Calculated properties

CuO (space group No. 131) by HSE06 -> calculated band gap 0.00 eV
VZnAl₂ (space group No. 119) by PBEsol -> DOS within ~0.4 eV of E_F 0.590 states/eV per atom
Zn₂CrWN₄ (space group No. 156), 2 + 2 superlattice by WC -> atomic volume 9.9 Å³/atom
LaYCd₆ (space group No. 123), 1 + 1 superlattice by HISS -> calculated band gap 0.00 eV
SiTe₂ (space group No. 205) by PBEsol -> atomic volume 25.3 Å³/atom
VAu₂ (space group No. 12) by r2SCAN -> DOS within ~0.4 eV of E_F 0.775 states/eV per atom
TiAl₂ (space group No. 65) by HSE06 -> ΔH_f -0.48 eV atom⁻¹
cubic perovskite BaZrO₃ by RPA@r2SCAN -> ΔH_f -3.59 eV atom⁻¹ [expt.: formation enthalpy = -1769 kJ/mol, or -3.6669 eV/atom (cubic, 298 K)]
CsKBa₂Sb₂ (space group No. 187), 2 + 2 superlattice by HSE06 -> bulk modulus K 22 GPa
CdSiAsP (space group No. 81), 2 + 2 superlattice by HSE06 -> calculated band gap 1.92 eV
ordered ZnTe₀.₅Se₀.₅ (space group No. 122) by HSE06 -> ΔH_f -0.73 eV atom⁻¹
LaTeO (space group No. 64) by PBEsol -> atomic volume 22.9 Å³/atom
Sr₂SbBr (space group No. 166) by RPA@r2SCAN -> ΔH_f -1.70 eV atom⁻¹
BeHgSi₂As₄ (space group No. 82) by r2SCAN -> ΔH_f -0.13 eV atom⁻¹
Cu₂C₂N₂SeS (space group No. 156), 1 + 1 superlattice by r2SCAN-L -> reciprocal of the direction-averaged inverse hole effective mass 0.681 m₀
TaVIr₂ (space group No. 123), 3 + 3 superlattice by SOGGA -> ΔH_f -0.52 eV atom⁻¹
RhCo₄ (space group No. 87) by PBEsol -> atomic volume 11.2 Å³/atom
Cr₂Co (space group No. 227) by PET-OMat-S (machine-learned potential) -> atomic volume 11.5 Å³/atom
BaGaSb (space group No. 156) by HSE06 -> atomic volume 32.3 Å³/atom
half-Heusler TmPdSb by PBEsol -> ΔH_f -0.96 eV atom⁻¹
Al2NbVO8 (space group Pmma), 2 + 2 superlattice by PBEsol (remark: doubtful) -> electron effective mass m* 3.78 m₀
MnCr (space group P4/mmm), 3 + 3 superlattice by MEAM (force field) -> atomic volume 12.2 Å³/atom
Cs₂Tl₂NiPdSe₄ (space group No. 25), 1 + 1 superlattice by MACE-MPA-0+D3(BJ) (machine-learned potential) -> atomic volume 29.2 Å³/atom
SnPbBiSbO₄Cl₂ (space group No. 38), 1 + 1 superlattice by WC -> calculated band gap 2.01 eV